{"compound": "GaN", "system": "sulfur–lithium defect pair (S(N)–Li(Ga)), charge +1, spin 1, about Cs symmetry, nucleus: S with 3 Ga at 2.26 to 2.29 Å and 1 Li at 2.29 Å, part of the defect, 3.13 Å from the atom with the most spin", "method": "HSE06", "remark": "the isotropic part lacks core polarization", "principal ³³S hyperfine value (smallest in size) [MHz]": 11.6, "principal ³³S hyperfine value (middle in size) [MHz]": 14.6, "principal ³³S hyperfine value (largest in size) [MHz]": 22.1}